Simulation summary

According to HSE06, AgTaMo2S6 in Cm has a formation energy of -0.95 eV/atom. According to r2SCAN+U, PtFeLi3O5 in No. 11 has a formation energy of -1.67 eV/atom. At the r2SCAN level, Rh4SnAs3 in Imm2 shows a formation energy of -0.51 eV/atom. According to HSEsol, AuAgRb2Br6 in No. 12 has a formation energy of -0.97 eV/atom. At the PBE level, ZnSr2Sb2 in No. 72 shows a formation energy of -0.85 eV/atom. At the r2SCAN level, AlCuTi in No. 63 shows a formation energy of -0.40 eV/atom. According to r2SCAN, Si7O2N7H3 in No. 1 has a formation energy of -1.30 eV/atom. In experiments on MoCl3 (phase not stated), the formation enthalpy is -94 kcal/mol. At the r2SCAN+U level, MoCl3 in No. 162 shows a formation energy of -1.30 eV/atom. According to r2SCAN+rVV10, PdHgS2 in No. 58 has a formation energy of -0.31 eV/atom. According to r2SCAN+rVV10, BiCa4Br5 in No. 65 has a formation energy of -1.96 eV/atom. According to r2SCAN+rVV10, IrAu3I6 in No. 148 has a formation energy of -0.07 eV/atom. According to r2SCAN, LaNi3Mn4O12 in P1 has a formation energy of -1.98 eV/atom.